At the r²SCAN level, A15 triniobium germanide (space group Pm-3n) (+0.75% uniaxial strain along [110]) (remark: doubtful: the cells may differ in a second way, such as a distortion that only some of them made, so their differences needn't come from the stated change) shows a shortest distance from Ge to its first shell of neighbours of 2.872 Å.